1. amorphous HfO<sub>2</sub> with 6.7×10¹⁴ OH/cm², reaction C2H5S* + H2O → EtSH + OH* at a full inhibitor layer of ethanethiol (bound by EtSH + OH* → C2H5S* + H2O; 3.3 per nm²), slab cell with a surface area of 1.19 nm²: ωB97M-V//r2SCAN+rVV10 (remark: r2SCAN+rVV10 missed its lab check on layers' densities and losses; one patch of a glass that a learned potential made; the reference surface relaxed to a lower form) energy of the adsorbed products relative to the separated reactants -0.69 eV, ΔE<sub>rxn</sub> (separated reactants → separated products) 0.06 eV, reaction energy for desorption of the gaseous product 0.75 eV